First-principles data

At the r²SCAN level, ScTaRu2Si2 (Pmn21, orthorhombic) shows a lattice parameter a of 4.007 Å, a unit-cell edge length b of 6.291 Å, a unit-cell parameter c of 7.240 Å, a theoretical density of 8.811 g/cm^3, a mean nearest-neighbour distance of 2.524 Å and an avg. distance from Ta to its 16 NNs of 3.014 Å.
At the LDA level, a Ge_i^{0} center in ordered Ge0.75Si0.25 (P3m1, trigonal) (36-atom cell, Ge-rich) (remark: doubtful: it includes the strain energy of another functional's geometry) shows a defect formation energy of 2.7 eV.
At the vdW-DF-cx level, a 2D form of ordered MoS1.5Te0.5 (P21/m, monoclinic) (1 layer) (remark: doubtful) shows an ionisation energy of 5.1 eV.
At the HSE level, the (001) surface of FeSi-type OsSi (P213) (4.8 Å film) shows a vacuum work function of 5.3 eV.